compound & space group & functional & volume [Å³ per atom] \\
\hline
tetragonal ordered Ga₀.₇₅Al₀.₂₅N & I4̄2m, #121 & GFN1-xTB (tight binding) & 12.8 \\